Calculated properties

S₆Sn₂V₃ in R-3; HSE06; calculated band-gap energy 1.66 eV
germanium disulfide in C2; HSE06; calculated band-gap energy 3.78 eV [measured: GeS2 (amorphous): optical gap 3.15 eV]
K₃Sb₂Tm in Ibam; HSE06 (remark: 4f levels left out); calculated band-gap energy 1.66 eV
Na4NbO5 in P-1; HSE06; calculated band-gap energy 2.38 eV
Ga₃ITe₄ in C2; HSE06; calculated band-gap energy 1.69 eV
CuFeO₄Zn₂ in P-3m1; HSE06; calculated band-gap energy 1.84 eV
LaNbSe₄ in P2; r2SCAN+rVV10; calculated band-gap energy 0.00 eV
FeIn₂Si in P4₂/mnm; r²SCAN; calculated band-gap energy 0.00 eV
InScSe₄Zn in C2/c; r2SCAN+rVV10; calculated band-gap energy 1.28 eV
Cd₈Li₃S₁₂V in P-4; HSE06; calculated band-gap energy 1.39 eV
As₄InLaMg₃ in P6₃mc; r2SCAN+rVV10; calculated band-gap energy 0.75 eV
VRuAs in Pnma; PBEsol; calculated band-gap energy 0.00 eV
Al₃GaNi₂O₈ in P4₁22; r²SCAN; calculated band-gap energy 2.93 eV
Cd₂Na₆O₈ in R3m; r2SCAN+rVV10; calculated band-gap energy 0.38 eV
Li2PtS3 in P-31m; r2SCANh; calculated band-gap energy 1.68 eV
Ag₄NiPa in Pmmn; r²SCAN; calculated band-gap energy 0.00 eV
CuHgSbSe3 in Cc; DD-r2SCANH with spin-orbit coupling; calculated band-gap energy 1.06 eV
CuGaO₃ in Ibca; r²SCAN; calculated band-gap energy 0.00 eV
NbN2 in Immm; r²SCAN; calculated band-gap energy 0.00 eV
calcium zirconate in Cmcm; r²SCAN; calculated band-gap energy 3.51 eV
LaLiO₆Re₂ in R3; HSE06; calculated band-gap energy 2.48 eV
Co₂LiRh in Pm; r²SCAN; calculated band-gap energy 0.00 eV
HfPd6Ga in P4/mmm; r²SCAN; calculated band-gap energy 0.00 eV
GePtY₂ in P2₁/m; r²SCAN; calculated band-gap energy 0.00 eV
BeO₂₀Ti₁₁ in P-1; r2SCAN+U; calculated band-gap energy 0.78 eV
Mg₃O₅Ta in P1; r²SCAN; calculated band-gap energy 1.47 eV
NO₅Ta in P2₁/c; r2SCAN+rVV10; calculated band-gap energy 3.29 eV
BrCrPo in P2₁/m; HSE06; calculated band-gap energy 1.01 eV
Cu₃Nb₂V₅ in Pmm2; r²SCAN; calculated band-gap energy 0.00 eV
CmSI in P2₁/c; HSE06; calculated band-gap energy 3.13 eV
Gd2S3-type yttrium oxide in Pnma; r²SCAN; calculated band-gap energy 3.30 eV [measured: Y2O3 (cubic, Ia-3): band gap 5.6 eV]
BrO₆Si₃ in C2/m, start: HSE06; GW (G₀W₀@HSE06); calculated band-gap energy 5.78 eV